compound & space group & system & theory & remark & electron band mass [m0] \\
\hline
demicheleite-(Cl) (BiSCl) & Pnma & -0.5% biaxial strain in the (001) plane & r2SCAN+D3(BJ) & - & 0.63 \\
BiIn$_{3}$O$_{6}$ & R3 & +2% biaxial strain parallel to (0001) & LDA & - & 0.81 \\
CrO3 & Ama2 & +0.8% biaxial strain in the (010) plane & PBE+D3(BJ) & doubtful & 7.47 \\
Pb2HfSnO6 & P4/mmm & on the lattice of Pb2TiSnO6 & r2SCAN+rVV10 & doubtful & 0.28 \\
GeMgO$_{3}$Zn & P3m1 & keeping the MgCdZnO$_{3}$ lattice & PBEsol & - & 0.45 \\
In2Ga3P5 & R3m & - & r2SCAN & - & 0.15 \\
GaO$_{3}$Sc & Cm & -0.8% biaxial strain parallel to (010) & PBE & - & 0.40 \\
kyanite (Al2SiO5) & P-1 & at 1.5 GPa & r2SCAN & - & 0.42 \\
MgZn4O5 & R3m & +3% biaxial strain in the (0001) plane, other dimensions held & PBE & - & 0.16 \\
Hf3SnO8 & Pmm2 & +2% uniaxial strain along [100], other dimensions held & PBEsol & - & 0.42 \\
Na3OCl & Pm-3m & on the lattice of Na3OBr & r2SCAN & - & 0.38 \\
Ag2CO3 & P21/m & -2.4% uniaxial strain along [010] & r2SCAN & - & 0.76 \\
silver(I) metaphosphate & Fd$\bar{3}$m & - & PBE & doubtful: the gap is so narrow that the bands may be inverted & 0.29 \\
ordered SnS$_{0.5}$Se$_{1.5}$ & P$\bar{3}$m1 & - & PBE+D3(BJ) & - & 0.29 \\
lead(II) zirconate & Pnma & under uniaxial strain of +2% in the [010] direction & PBE & - & 0.42 \\
Pb6SSe5 & P2/m & - & PBE & doubtful & 0.14 \\